{"formula": "HfTi6Nb", "sg": "Amm2", "xc": "DFT (r2SCAN)", "nearest-neighbour Ti–Nb distance [Å]": 2.78, "Ti–Ti nearest-neighbor distance [Å]": 2.78, "nearest-neighbour Hf–Ti distance [Å]": 2.85}
{"formula": "C14H14N4", "sg": "P-1", "xc": "r²SCAN+rVV10", "nearest-neighbour C–H distance [Å]": 1.08, "nearest-neighbour C–N distance [Å]": 1.27, "C–C nearest-neighbor distance [Å]": 1.39}
{"formula": "Bi2Te", "sg": "I4_1/amd", "xc": "r²SCAN+rVV10", "nearest-neighbour Bi–Te distance [Å]": 3.10}
{"formula": "ScMgRh2Ga2", "sg": "P-3m1", "xc": "DFT (r2SCAN)", "nearest-neighbour Rh–Ga distance [Å]": 2.53, "nearest-neighbour Mg–Rh distance [Å]": 2.72, "nearest-neighbour Sc–Ga distance [Å]": 2.86}
{"formula": "V2CAs2", "sg": "R-3m", "xc": "r²SCAN+rVV10", "nearest-neighbour V–C distance [Å]": 2.03, "nearest-neighbour V–As distance [Å]": 2.59}
{"formula": "SrPt2In2", "sg": "C2/m", "xc": "DFT (r2SCAN)", "nearest-neighbour Pt–In distance [Å]": 2.72, "nearest-neighbour Sr–Pt distance [Å]": 3.12}
{"formula": "C14H13IN2PdS", "sg": "P-1", "xc": "r²SCAN+rVV10", "nearest-neighbour H–C distance [Å]": 1.08, "N–N nearest-neighbor distance [Å]": 1.27, "nearest-neighbour N–C distance [Å]": 1.37, "C–C nearest-neighbor distance [Å]": 1.38, "nearest-neighbour C–S distance [Å]": 1.78, "nearest-neighbour N–Pd distance [Å]": 1.99}
{"formula": "ScI2", "sg": "P63mc", "xc": "r²SCAN+rVV10", "nearest-neighbour Sc–I distance [Å]": 2.94}
{"formula": "ZrPd2Ag", "sg": "Pmmn", "xc": "DFT (r2SCAN)", "nearest-neighbour Pd–Ag distance [Å]": 2.81, "nearest-neighbour Zr–Pd distance [Å]": 2.83}
{"formula": "Sr2RhAuN", "sg": "P4/mmm", "xc": "DFT (r2SCAN)", "nearest-neighbour Rh–N distance [Å]": 1.89, "nearest-neighbour Sr–N distance [Å]": 2.69, "nearest-neighbour Sr–Au distance [Å]": 3.29}
{"formula": "VNi12Ga3", "sg": "P4/mmm", "xc": "DFT (r2SCAN)", "Ni–Ni nearest-neighbor distance [Å]": 2.46, "nearest-neighbour V–Ni distance [Å]": 2.46, "nearest-neighbour Ni–Ga distance [Å]": 2.49}
{"formula": "Rb2CaVCl6", "sg": "Fm-3m", "xc": "r²SCAN+U+rVV10", "nearest-neighbour V–Cl distance [Å]": 2.48, "nearest-neighbour Ca–Cl distance [Å]": 2.66, "nearest-neighbour Rb–Cl distance [Å]": 3.64}